{"formula": "Na3CrF6 (sodium hexafluorochromate(III))", "sg": "P21/c, monoclinic", "xc": "r²SCAN+U", "shear modulus of elasticity [GPa]": 28, "Young's modulus (Y) [GPa]": 72}
{"formula": "TiSeBr", "sg": "P21/m, monoclinic", "xc": "r²SCAN+D4", "shear modulus of elasticity [GPa]": 20, "Young's modulus (Y) [GPa]": 47}
{"formula": "PdNi4Hf", "sg": "F-43m, cubic", "xc": "r2SCAN", "shear modulus of elasticity [GPa]": 101, "Young's modulus (Y) [GPa]": 260}
{"formula": "Ni3Zn4", "sg": "P63/m", "xc": "r2SCAN", "shear modulus of elasticity [GPa]": 58, "Young's modulus (Y) [GPa]": 155}